K<sub>2</sub>TlPO<sub>4</sub> (space group I-42m, #121); r2SCAN; atomic volume 17.7 Å^3/atom
SrHF (space group P4/nmm, #129); PET-MAD-S 1.6 (machine-learned potential); atomic volume 16.3 Å^3/atom
SrRu2Ga5 (space group C2/m); PET-MAD-S 1.6 (machine-learned potential); atomic volume 19.1 Å^3/atom
BaTa3NbO6 (space group Pmmm); SevenNet-l3i5 (machine-learned potential); atomic volume 13.5 Å^3/atom
SnPbSeTe (space group I-4m2, #119); PBEsol; atomic volume 29.8 Å^3/atom
Cd5ZnO6 (space group C2/m); SevenNet-0 (machine-learned potential); atomic volume 13.1 Å^3/atom
Ba<sub>2</sub>MgP<sub>2</sub> (space group Cmc2<sub>1</sub>, #36); HSE06; atomic volume 30.4 Å^3/atom
Cd<sub>3</sub>Hg<sub>3</sub>S<sub>2</sub>Se<sub>4</sub> (space group P1, #1); Stillinger-Weber (force field); atomic volume 26.9 Å^3/atom
CrFePd<sub>5</sub>Pt (space group Amm2, #38); PBEsol; atomic volume 14.1 Å^3/atom
Mg<sub>2</sub>Pb<sub>3</sub>S<sub>3</sub>Se<sub>2</sub> (space group R3m, #160); r2SCAN; atomic volume 24.1 Å^3/atom
CsTiTe<sub>2</sub> (space group C2/c, #15); PBEsol; atomic volume 39.7 Å^3/atom
LaNi<sub>2</sub>GeN (space group Cmcm, #63); PET-OMat-S (machine-learned potential); atomic volume 14.8 Å^3/atom
Hf<sub>2</sub>TiSnS<sub>8</sub> (space group P2/m, #10); rev-vdW-DF2; atomic volume 21.6 Å^3/atom
Ca<sub>4</sub>MgCdP<sub>2</sub>As<sub>2</sub> (space group Cm, #8); vdW-DF; atomic volume 26.0 Å^3/atom
Hg<sub>4</sub>TeSO<sub>8</sub> (space group P2, #3); MACE-MPA-0+D3(BJ) (machine-learned potential); atomic volume 18.8 Å^3/atom
ZrSn2Se6 (space group R-3); rVV10 (remark: doubtful: it relaxed to a cell whose proportions differ from the given one's by over 8%); atomic volume 27.0 Å^3/atom